First-principles data

Mn4Co2Ga2B (I4/mmm) by DFT (r2SCAN) -> density 7.33 g/cm³, cohesive energy 4.00 eV/atom, states at Fermi level 0.412 per eV per atom